DFT results

* film of RhSn₂ on InP(110): r²SCAN areal energy density of the interface 1.01 J/m^2
* HgMgS (Hg content 31.25%)/Zn₀.₇₅Mg₀.₂₅S₀.₇₅Te₀.₂₅ heterostructure grown on GaAs(001): HSE06 + spin-orbit coupling ΔE_c (second layer relative to the first layer) 0.756 eV, ΔE_v (first layer relative to the second layer) -0.878 eV, calculated band gap E_g of the first layer 2.594 eV, calculated band gap E_g of the second layer 2.472 eV
* R-3m Y2C(0001) on P63/mmc BaAgSb(0001): r2SCAN+rVV10 with HSE06 band edges (remark: this method failed a lab check: a barrier's change between two metals on one substrate) Schottky barrier to the conduction band 0.78 eV, Schottky barrier to the valence band -0.42 eV
* monolayer WSe₂ in contact with graphite: r2SCAN+rVV10 unrelaxed work of adhesion 0.333 J/m^2, interface distance d 3.536 Å, contact work function 4.298 eV, vacuum level shift on adding the 2D layer 0.207 eV